formula & space group & case & functional & remark & result \\
\hline
amorphous Al2O3 with 7.2×10¹⁴ OH/cm² & - & reaction [C6H5O]* + MoCl5 → Cl* + [C6H5O]MoCl4 at a full inhibitor layer of phenol (bound by phenol + OH* → C6H5O* + H2O; 3.6 per nm²), less one molecule per cell,, supercell area of 1.11 nm² & rev-vdW-DF2//r2SCAN+rVV10 & not checked against measurements; from a constrained structure, not a true saddle; one patch of a glass that a learned potential made; the products lie above the transition state; the slab has a lower form & transition-state energy relative to the separated reactants -0.16 eV \\
monolayer MoS2, after replacing 1.4 S per nm² by Cl & - & reaction S(surface) + HCl(g) + 1/2 H2(g) → Cl(surface) + H2S(g), 1.40 nm² cell & HSE06//r2SCAN+rVV10 & not checked against measurements & average reaction energy from zero to this coverage 1.72 eV \\
rutile titanium dioxide & - & copper at an interstitial site & DD-RSH-CAM & a lower state may be missing; this method missed its lab check on levels & free-to-bound emission linewidth at room temperature (electron capture in charge state +3) 0.75 eV \\
bare Ru(0001) & - & Hf(NO3)4 adsorbed on a full inhibitor layer of butanethiol (bound by BuSH → C4H9S* + ½ H2; 5.7 per nm²), less one molecule per cell,, 1.57 nm² cell & transition-state theory on rev-vdW-DF2//r2SCAN+rVV10 & not checked against measurements; the adsorbed precursor is ionized, so this holds only at about one per cell; with estimated vibrations & Arrhenius E_des for intact molecular desorption at 250 °C 0.87 eV; log10(k_des/s⁻¹) for molecular desorption at 150 °C 7.2; log10(k_des/s⁻¹) for molecular desorption at 250 °C 9.2; log10(k_des/s⁻¹) for molecular desorption at 350 °C 10.6 \\
gas-phase reaction TeH(OEt) → TeH(OH) + C2H4 & - & - & PBE0-D3(BJ) & - & size of the imaginary frequency along the reaction coordinate at the transition state 1244 cm-1; R_TS(C-H) for bond breaking 1.606 Å; R_TS(O-C) for bond breaking 1.633 Å; d_TS(O-H), forming bond 1.114 Å \\
gaseous MoO2Cl2(OMe2) & - & - & PBE0-D3(BJ) & - & shortest Mo-O bond in the coordination sphere of the central atom 1.661 Å; longest Mo-O bond length, centre to ligand 2.488 Å; R(Mo-Cl), central atom-ligand 2.277 Å; IAO partial charge of the central Mo atom 1.58 e; Q_Bader of the central Mo 2.52 e \\
adatom of Ti on free-standing puckered monolayer SnS & - & - & r2SCAN+rVV10 & the same atoms are lower as another defect; depends on the cell's size; not checked against measurements & formation energy in the 0 charge state from hcp Ti 2.08 eV \\
self-trapped holes (a peroxide at charge +2) in amorphous In-Ga-Zn oxide (In:Ga:Zn = 2:3:1) & - & on atoms within a few Å of an O site at the top of the valence band, originally bonded to Zn at 1.92 Å, Zn at 1.94 Å, In at 2.02 Å, Fermi level at the conduction band minimum, against the perfect film & r2SCAN & a learned potential made the glass; not checked against measurements, and a related check on crystals missed; a single hole may be bound too weakly; one site in one model; the holes would rather be in the valence band & energy required to form the defect in charge state +1 1.79 eV \\
Si(OH)2 + Cl⁻ channel of DEA to gaseous SiCl(OH)2 & - & - & PBE0-D3(BJ)//ωB97X-D3(BJ) & not checked against measurements & thermochemical threshold E_th(0 K) -0.63 eV \\
an O vacancy near the interface of amorphous Al2O3 on amorphous InGa3Zn2O8 & - & 4.0 Å into the amorphous InGa3Zn2O8 from interface 1, at a site bonded to 2 Ga + 1 In & TASK & one site in one model; a nearby site is lower; a lower state of another sort isn't counted; not converged with the cell's size; a lower structure may be missing; the same calculation in HSE06 missed its lab check & Fermi level above the amorphous InGa3Zn2O8 VBM at which charge states +2 and 0 have equal formation energy 1.61 eV \\
SiH2Cl2* → SiH2Cl* + Cl* on Cu(111) & - & - & harmonic transition-state theory on RPBE//rev-vdW-DF2 & - & log10 of the reverse rate constant in s⁻¹ at 300 °C, per site at unit coverages 5.6; log10 of the reactive uptake coefficient per gas-surface collision at T = 300 °C -12.4 \\
adsorbate-free Si(100) with buckled Si-Si dimers in a p(2×2) arrangement & - & Zn atom (in CH3Zn; bonded to C, and to Si of the surface) of reacted ZnMe2 (split into CH3Zn (on Si) and CH3 (on Si)), surface coverage 0.85 nm⁻² & PBEsol ΔSCF on r2SCAN+rVV10 geometries & not checked against measurements; other products may be lower & core-level Zn 2p3/2 binding-energy shift (relative to Zn bonded to 2 C in gaseous ZnMe2) -1.40 eV \\
hafnium oxide & Pca21 & complex formed by a missing hafnium atom and hydrogen at an interstitial site, charge -3, C1 symmetry, local vibrational mode: the highest of 2, mainly a stretch of O-H & HSE06 at r2SCAN's lattice & - & ω_harm 3779 cm-1 \\
amorphous In-Ga-Zn oxide (In:Ga:Zn = 1:2:1) & - & Zn atom (bonded to 5 O at 2.00 to 2.24 Å), defect-free, quenched sample 4 & r2SCAN & such values missed their lab check; a learned potential made the glass & ⁶⁷Zn NQCC (C_Q) 22.0 MHz; quadrupolar asymmetry 0.20 \\
amorphous InGaZnO_x (In/Ga/Zn molar ratio 4/2/3) & - & O atom (bonded to 1 In, 1 Ga and 1 Zn at 1.85 to 2.18 Å), defect-free quenched configuration #4 & r2SCAN with semicore states & such values missed their lab check; a learned potential made the glass & ¹⁷O quadrupole coupling constant (C_Q) 4.76 MHz \\
3-atom Pt cluster on the Al(111) surface & - & most stable flat-lying geometry & r2SCAN+rVV10 & - & shortest intracluster Pt–Pt distance 2.79 Å; shortest bond length to surface Al 2.33 Å; net Hirshfeld spin moment of the cluster 0.0 μ_B; cluster adhesion energy referenced to the unrelaxed gas-phase cluster in its supported shape (positive means bound) 15.24 eV \\
interstitial H in non-crystalline In-Ga oxide of metal ratio In:Ga = 1:2 & - & E_F = E_CBM, μ = ½E(H2) & HSE06 & a learned potential made the glass; not checked against measurements & SD of E_form over sites (charge state +1) 0.28 eV; site-to-site standard deviation of the defect formation energy (q = -1, hydride only for q = -1) 0.29 eV \\
gallium arsenide & - & complex formed by nitrogen on the arsenic site and a missing arsenic atom, in the q = -1 charge state & r2SCAN & - & q_Bader(As) for one atom 4.4 Å from the defect center -0.68 e; q_Bader(As) for one atom 4.5 Å from the defect center -0.67 e; q_Bader(As) for one atom 4.9 Å from the defect center -0.65 e; As Bader charge averaged over 2 atoms located 5.1 Å from the center of the defect -0.67 e; q_Bader(As) for one atom 5.3 Å from the defect center -0.67 e; q_Bader(As) for one atom 5.9 Å from the defect center -0.68 e \\
tetragonal strontium titanate & I4/mcm & copper on the titanium site, -2 charge state, S = 1/2, symmetry close to C1 & r2SCAN on HSE06 geometries & some of the distortion may be the host's own & summed spin population Σρ(Cu) 0.71 electrons; summed spin population Σρ(O) 0.26 electrons; summed spin population Σρ(Sr) -0.01 electrons; summed spin population Σρ(Ti) 0.04 electrons \\
AlN(0001), with three F for every four top Al atoms & - & reaction Al* + F* + Hhfac(g) → Al(hfac)* + HF(g) at a top Al atom (originally bonded to 3 N and 3 F), cell area 1.33 nm² & RPBE//r2SCAN+rVV10 & not checked against measurements; the polar slab has an unscreened field & reaction energy for uptake of the ligand -0.47 eV \\
oxygen vacancy (V_O) close to the interface between amorphous Al2O3 and amorphous InGaZnO4 & - & within a-Al2O3, 4.3 Å beyond interface 1, first shell of 4 Al & HSE06 & one site in one model; one charge is only metastable; includes a wider rearrangement of the stack; a lower structure may be missing; this method missed its lab check & Fermi level above the amorphous InGaZnO4 VBM at which charge states +2 and +1 have equal formation energy 4.01 eV; E_C − E_t (+2/+1, a-InGaZnO4) -1.38 eV; Fermi level above the amorphous Al2O3 VBM at which charge states +2 and +1 have equal formation energy 3.77 eV; E_C − E_t (+2/+1, a-Al2O3) 1.67 eV; Fermi level above the amorphous InGaZnO4 VBM at which charge states +2 and 0 have equal formation energy 4.01 eV; E_C − E_t (+2/0, a-InGaZnO4) -1.38 eV \\
O vacancy in amorphous In–Zn–O with a cation ratio In:Zn of 2:1 & - & 168-atom supercell, sample 3 & HISS & a learned potential made the glass; not checked against measurements; corrected for the glass's own relaxation & +2/0 transition level depth below the conduction band edge, from the global-minimum site of each charge state -0.25 eV \\
bare W(110) surface & - & reaction Hthd → C11H19O2* + H* (in which further bonds part too; Hthd = 2,2,6,6-tetramethyl-3,5-heptanedione (enol)), supercell area of 1.48 nm² & rev-vdW-DF2//r2SCAN+rVV10 & r2SCAN+rVV10 missed its lab check on barriers & transition-state energy relative to the adsorbed state 0.57 eV; transition-state energy relative to the separated reactants -2.11 eV \\
reaction of adsorbed H2 with adsorbed F to form adsorbed HF and adsorbed H on molybdenum (321) & - & - & harmonic transition-state theory on optB88-vdW//rev-vdW-DF2 & the same calculation in rev-vdW-DF2 missed its lab check on barriers & lg(k_f/s⁻¹) at 200 °C, site-normalised, unit coverages -2.2; lg(k_f/s⁻¹) at 300 °C, site-normalised, unit coverages 0.4; lg(k_f/s⁻¹) at 400 °C, site-normalised, unit coverages 2.3; log10 of the reverse rate constant in s⁻¹ at 300 °C, per site at unit coverages 9.8 \\